Computed values

r2SCAN run on Ca3N5Y3 (P-1, #2) finished: elastic constant (C44) = 64.9 GPa, elastic constant (C55) = 58.6 GPa, elastic constant (C66) = 57.9 GPa, elastic constant (C14) = -6.9 GPa, elastic constant (C15) = 1.3 GPa, elastic constant (C16) = -5.6 GPa
r2SCAN run on In3IrPtY3 (P-6, #174) finished: bulk modulus = 89 GPa